Rb₂AcYTe₃S (Pm) | DFT-HSE06 (remark: doubtful: it includes the strain energy of another functional's geometry) | energy of mixing from Rb2AcYTe4 and Rb2AcYS4 in the P2/m structure 40.15 meV/atom
Rb₂AcYTeS₃ (Pm) | DFT-HSE06 (remark: doubtful: it includes the strain energy of another functional's geometry) | energy of mixing from Rb2AcYTe4 and Rb2AcYS4 in the P2/m structure 18.53 meV/atom